Calculated properties

- gas-phase dissociation AsH2(SiMe3) → AsH2 + SiMe3: PBE0-D3(BJ)//ωB97X-D3(BJ) (remark: not checked against measurements) BDE(0 K) 2.91 eV
- dissociation of PbF4 into PbF3 and F in the gas phase: B2GP-PLYP-D3(BJ)//ωB97X-D3(BJ) (remark: not checked against measurements) BDE(0 K) 2.96 eV
- dissociation of SnF2Br into SnFBr and F in the gas phase: PBE0-D3(BJ)//ωB97X-D3(BJ) (remark: not checked against measurements) BDE(0 K) 2.79 eV
- gas-phase dissociation TaCl3(OtBu) → TaCl2(OtBu) + Cl: PBE0-D3(BJ)//ωB97X-D3(BJ) (remark: not checked against measurements) BDE(0 K) 4.37 eV
- gas-phase dissociation Ga(OEt) → Ga + OEt: B2GP-PLYP-D3(BJ)//ωB97X-D3(BJ) (remark: not checked against measurements; a structure keeps a stray imaginary mode) BDE(0 K) 4.14 eV
- dissociation of TeS2 into TeS and S in the gas phase: ωB97M-V//ωB97X-D3(BJ) (remark: not checked against measurements) BDE(0 K) 2.44 eV
- the gas-phase dissociation RuCpMe → RuCp + CH3: PBE0-D3(BJ)//ωB97X-D3(BJ) (remark: not checked against measurements) BDE(0 K) 2.87 eV
- the gas-phase dissociation Ta(GeH3)Cl4 → TaCl4 + GeH3: B2GP-PLYP-D3(BJ)//ωB97X-D3(BJ) (remark: not checked against measurements) BDE(0 K) 2.04 eV